First-principles data

4H-CSi [P6_3mc], nearest-neighbor Cl_C–Be_Si pair, on the hexagonal site of C and the quasi-cubic site of Si, magnetic moment 0 μB at charge +1 and 1 μB at charge 0, metastable configuration at charge +1 by DD-r²SCAN (remark: the carrier changes its orbital on the way; from an extrapolated curve; such barriers missed their lab check, and real ones can be far lower) => ΔEb for hole capture, q = 0 (classical, from potential energy curves along the configuration coordinate) 1.87 eV
AlN (aluminum nitride), nearest-neighbor V_Al–Ca_Al pair, overall spin moment 1 μB when the defect charge is -1, 2 μB when it is -2, metastable arrangement when it is -2 by HISS (remark: the pair isn't bound at some charges; such barriers missed their lab check, and real ones can be far lower) => ΔEb for electron capture, q = -1 (classical, from potential energy curves along the configuration coordinate) 0.07 eV, Marcus electron-capture barrier, q = -1 0.06 eV, Marcus activation energy for hole capture by the defect in charge state -2 2.14 eV
monoclinic HfO2 [P21/c], vacancy of O next to a vacancy of O, on the O site with 4 Hf neighbours at a mean 2.20 Å and the O site with 3 Hf neighbours at a mean 2.08 Å, net spin 1 μB at charge +1 and 0 μB at charge 0 by HISS (remark: such barriers missed their lab check, and real ones can be far lower) => ΔEb for electron capture, q = +1 (classical, from potential energy curves along the configuration coordinate) 0.34 eV, Marcus electron-capture barrier, q = +1 0.28 eV
HfZrO4 [Pc], vacancy of O next to a vacancy of O, on the O site with 2 Hf + 1 Zr neighbours at a mean 2.11 Å and the O site with 2 Hf + 2 Zr neighbours at a mean 2.19 Å, net spin 1 μB at charge +3 and 0 μB at charge +2, in a metastable form at charge +3 by DD-r²SCAN (remark: one charge is never the lowest (negative U); the pair isn't bound at some charges; the host also self-traps holes; such barriers missed their lab check, and real ones can be far lower) => ΔEb for hole capture, q = +2 (classical, from potential energy curves along the configuration coordinate) 2.38 eV, Marcus activation energy for hole capture by the defect in charge state +2 2.20 eV
rutile O2Ti [P4_2/mnm], point defect Ir_Ti, μ_tot(q = +2) = 3 μB, μ_tot(q = +1) = 2 μB by HSE06 (remark: depends on the cell's size; from an extrapolated curve; such barriers missed their lab check, and real ones can be far lower) => ΔEb for electron capture, q = +2 (classical, from potential energy curves along the configuration coordinate) 0.70 eV
beta-Ga2O3, point defect Se_O, O sublattice position coordinated by 3 Ga atoms, mean separation 1.91 Å, total spin magnetization 1 μB (charge state +1), 0 μB (charge state 0) by r2SCAN (remark: one charge is never the lowest (negative U); such barriers missed their lab check, and real ones can be far lower) => ΔEb for electron capture, q = +1 (classical, from potential energy curves along the configuration coordinate) 0.50 eV, Marcus electron-capture barrier, q = +1 0.64 eV